First-principles data

PET-MAD-S 1.6 (machine-learned potential) gives GeSi3 (P-4m2) (-1% biaxial strain in the (100) plane) a cell volume per atom of 20.5 A^3/atom.

PBE predicts that α-CsPbCl3 (at 2 GPa) has an electron effective mass m* of 0.26 m₀.